Calculated properties

Crystal, Space group, System, Functional, Remark, Result
thallium hexachlorostannate (Tl2SnCl6), Fm-3m, "temperature: 600, doping: 21", a relaxation time of 10 fs in r²SCAN, -, peak power factor with electrons at 600 K for 10 fs 7.3 μW/(cm K²); peak power factor with holes at 600 K for 10 fs 67.0 μW/(cm K²)
scheelite-type sodium pertechnetate, -, -, r2SCAN, -, formation energy -1.8 eV per atom
Y3Zr2Sn3Si, P63/mcm, -, r2SCAN, -, volume 24 Å³ per atom
Li4Zn5Si3, P-6m2, -, PBEsol, -, net magnetic moment 0.0 μB per atom
Li3In4Ge4, P-43m, -, r2SCAN, -, density 5.18 g/cm³; energy above competing phases 21 meV/atom; cohesive energy 2.96 eV/atom; states at Fermi level 0.21 per eV per atom
K2BaMgPt, P4/nmm, -, PBEsol, -, net magnetic moment 0.0 μB per atom
BaPbZr2O6, R3, -, HSE06, without LO-TO splitting, highest zone-center phonon frequency 806 cm⁻¹
Zr5HTe4, I4/m, -, optB86b-vdW, -, volume 22 Å³ per atom